Ga-for-Ta substitution in amorphous Ta50Si20N30, mean over sites
functional: RPBE on r2SCAN geometries
remark: not checked against measurements; a learned potential made the glass; sites were chosen for an easy hop of the host's atom
binding energy to a neighboring Ta vacancy (positive = attractive): 0.16 eV

V-for-Ta substitution in amorphous Ta40W35Si25, mean over sites
functional: PBEsol on r2SCAN geometries
remark: not checked against measurements; a learned potential made the glass; only 2 sites gave a value; sites were chosen for an easy hop of the host's atom
binding energy to a neighboring Ta vacancy (positive = attractive): -0.21 eV
Em into a neighbouring V_Ta: 0.82 eV
ΔEa vs Ta self-diffusion, vacancy hop (barrier difference − binding): 0.16 eV

Na-for-Ta substitution in amorphous Ta39Al14N47, mean over sites
functional: PBEsol on r2SCAN geometries
remark: not checked against measurements; a learned potential made the glass; only 2 sites gave a value; sites were chosen for an easy hop of the host's atom
binding energy to a neighboring Ta vacancy (positive = attractive): -0.60 eV
Em into a neighbouring V_Ta: 0.47 eV
ΔEa vs Ta self-diffusion, vacancy hop (barrier difference − binding): -0.65 eV